First-principles data

Calculations on SiO2 (space group P3121, trigonal) (alpha-quartz form, loaded perpendicular to (11-20), transverse cell dimensions held constant) with r2SCAN yield a lowest phonon frequency (over a small supercell's wavevectors without the translations, negative if imaginary, at 30% tensile strain) of 2.77 THz.

With transition-state theory on r2SCAN+rVV10, we obtain for the reaction [C2H5O]* + RuCp2 → C5H5* + [C2H5O]Ru(C5H5) (RuCp2 = bis(cyclopentadienyl)ruthenium) at a full inhibitor layer of ethanol (bound by EtOH → C2H5O* + ½ H2; 6.7 per nm²) on bare TiN(100) (1.78 nm² cell, gas at 10 Pa) (remark: not checked against measurements; from a constrained structure, not a true saddle; with estimated vibrations) a log10 of the prefactor of the reaction from the adsorbed state in s⁻¹ (250 °C) of 12.8 and a log10 of the rate constant of the reaction from the adsorbed state in s⁻¹ (250 °C) of -51.8.

With PBEsol ΔSCF on r2SCAN+rVV10 geometries, we obtain for a surface Cu atom (bonded to 9 Cu, and to Br and Zr of the adsorbate; 0.1 Å above the adsorbate-free surface's top heavy atom; one of 2 alike) beside intact adsorbed ZrBr4 on bare Cu(111) (coverage 1.14 per nm²) (remark: its lab check passed, but had no case like this) a core-level Cu 2p3/2 binding energy (from the Fermi level, calibrated to one measured line) of 932.64 eV and a core-level Cu 2p3/2 binding-energy shift (relative to the substrate's own line) of -0.17 eV.

Calculations on the band of the Si-H stretch of SiH bonded to two Cl and Ge (one mode per cell) at the reacting site after the step SiH2Cl2(g) → SiHCl2* + H* (at two bonded surface atoms (bare Ge and bare Ge)) on otherwise H-saturated Si(110) surface (supercell cross-section 1.3 nm²) with rev-vdW-DF2 (remark: the product may have lower forms) yield a harmonic wavenumber of 2170 cm-1.

Calculations on a-Al2O3/a-InGaZn4O7 interface with a nearby oxygen vacancy (0.2 Å into the amorphous Al2O3 from interface 1, total charge +2, reaction: H in the O vacancy + H on a nearby anion → the vacancy + H2) with HSE06 (remark: one path at one site in one model; not checked against measurements) yield a forward barrier of 1.61 eV, a reverse barrier of 0.25 eV and a reaction energy (final less initial state) of 1.36 eV.

Calculations on the etch step CH3Cl(g) → CH3 (on 1 N) + Cl (on 1 Si) (CH3Cl breaking its C-Cl bond) on bare β-Si3N4(0001) (1.50 nm² cell) with r2SCAN+rVV10 (remark: not checked against measurements; the surface is metastable, as it has a lower form) yield an adsorption energy before reaction (negative if bound) of -1.16 eV and a reaction energy (from the separated reactants to the product) of -2.70 eV.

Calculations on O-deficient site (V_O) with added S close to the a-Al2O3/a-In3GaZn2O8 interface (a-In3GaZn2O8 side of interface 1, d = 0.4 Å) with r2SCAN (remark: one site in one model; a metastable level in HSE06; the glass itself may hold the carrier; the same calculation in HSE06 missed its lab check) yield a transition level above valence band of amorphous In3GaZn2O8 (+1/0) of 0.49 eV.

With RPBE, we obtain for W (space group Im-3m) (in tension along [110], other stresses relaxed) (remark: the same calculation in r2SCAN missed its lab check; in r2SCAN an instability sets in before the peak) an ideal tensile strength (first peak of the true stress) of 48.0 GPa.

Calculations on the aqueous cleavage of the Ge-O bond of GeH2(SiH3)-OH (a cluster model of SiGe) by F⁻ (3 further explicit waters, etchant at 1 mol/L, associative path) with DLPNO-CCSD(T)/CBS//B3LYP-D4 plus ωB97M-V/SMD solvation (remark: this method missed its lab check; the change with temperature is unreliable; rough, as its top isn't a saddle) yield a log10 of the Eyring rate per bond in s⁻¹ (80 °C, 1 mol/L of etchant) of -2.0.

With rev-vdW-DF2, we obtain for Zr3O (space group R-3c) (remark: not checked against measurements) a formation energy of -1.5 eV per atom.

With ωB97M-V//ωB97X-D3(BJ), we obtain for the capture of a free electron by vapor-phase Rh(C2H4)(CO) with dissociation to Rh(CO)⁻ + C2H4 (remark: not checked against measurements; unsure, as CCSD(T) disagrees) a thermochemical threshold energy at 0 K of 0.36 eV.

With PBE0-D3(BJ)//ωB97X-D3(BJ), we obtain for gaseous La(iPrCp)⁻ (doublet, anion of: (isopropylcyclopentadienyl)lanthanum) an electronic energy of the quartet relative to the doublet of 0.35 eV.

With LAK on r2SCAN geometries, we obtain for an O atom (bonded to 2 In and 1 Ga; 2.67 Å from the defect) at interstitial H (charge -1; as H on metal; nearest metals In at 1.9 Å, In at 1.9 Å, Ga at 2.5 Å, Ga at 2.6 Å and In at 3.2 Å) in a-InGaO (In:Ga = 2:1) (remark: such values missed their lab check; a learned potential made the glass; usually not the lowest form at this charge; includes a lasting rearrangement of the glass) a quadrupole coupling C_Q of ¹⁷O of 4.07 MHz.

With optB88-vdW//rev-vdW-DF2, we obtain for NO* → N* + O* on Al/Sc-terminated Al3Sc(111) (remark: not checked against measurements) a reaction energy (each species adsorbed separately) of -3.72 eV.

With r2SCAN, we obtain for an O atom (bonded to 2 In and 1 Ga; 3.71 Å from the defect) at interstitial H (charge +1; as a hydroxyl; nearest metals Zn at 2.4 Å, In at 2.7 Å, Zn at 2.9 Å, Ga at 3.0 Å and Zn at 3.0 Å) in amorphous InGaZnO4 (cooled at 3 K/ps) (remark: such values missed their lab check; a learned potential made the glass; includes a lasting rearrangement of the glass) a quadrupole coupling C_Q of ¹⁷O of 5.01 MHz and a field-gradient asymmetry η of 0.17.

Calculations on the reaction OH* + Si(nBu)(OH)3 → C4H11O3Si* + H2O (Si(nBu)(OH)3 = butyltrihydroxysilane) on amorphous HfO2 with 6.7 OH per nm² (1.19 nm² cell) with r2SCAN+rVV10 (remark: one patch of a glass that a learned potential made) yield a Bader charge of the reacting Hf atom at the transition state of 2.74 e and a Bader charge of the reacting H atom at the transition state of 0.65 e.